InSc2N (P6_3/mmc) by DFT (PBEsol) → elastic stiffness c33 216.0 GPa, elastic stiffness c44 65.12 GPa, polycrystalline Poisson's ratio ν (Hill average) 0.222, aggregate compressional wave velocity VP 6.186 km/s, speed of sound (shear waves, polycrystal) 3.699 km/s, Debye temperature from elastic wave velocities 476.5 K
Ba2Ra4As3I3 (P-1) by HSE06 hybrid DFT → average volume per atom 44.8 Å^3/atom
AlAuSe2 (P-4m2) by RPA@r2SCAN → E_f -0.38 eV per atom
Ca4OS3 (Pmn21) by DFT (PBEsol) (remark: without LO-TO splitting) → ω_max(Γ) 374 1/cm
AlInSc2N4 (Pm), +1% strain applied along the [010] axis by DFT (PBEsol) → low-frequency dielectric constant 13.3
AlGeTe3 (P-31m) by r2SCAN+rVV10 → hole conductivity effective mass (directional harmonic mean) 0.320 m_0
ordered Si0.5Ge0.125Sn0.375 (R3m) by TM (remark: doubtful: it includes the strain energy of another functional's geometry) → E_f 0.17 eV per atom
2H-CuGaO2 (P63/mmc) by HSE06 hybrid DFT → calculated energy band gap 2.45 eV; vs experiment: CuGaO2 (phase not stated): optical gap 3.6 eV (direct absorption edge, at F and L points)